clean monoclinic ZrO2(-111) surface, surface Zr atom (bonded to 7 O, and to S of the adsorbate; 1.5 Å below the adsorbate-free surface's top heavy atom) beside reacted MeSH (split into CH3S (on Zr) and H (on O)), adsorbed at an areal density of 0.75/nm² by r²SCAN ΔSCF on r²SCAN+rVV10 geometries (remark: its lab check passed, but had no case like this; other products may be lower; less sure for a transition metal in a compound) -> binding energy offset of the zirconium 3d5/2 photoemission peak from the substrate's own peak 0.03 eV, Zr 3d5/2 BE shift from the substrate line (initial-state part only) 0.07 eV, final-state contribution to the Zr 3d5/2 core-level shift relative to the substrate peak -0.04 eV